WC run on Ag1 Al3 Mn2 in P4/mmm, no. 123 finished: magnetic moment = 0.68 μB/atom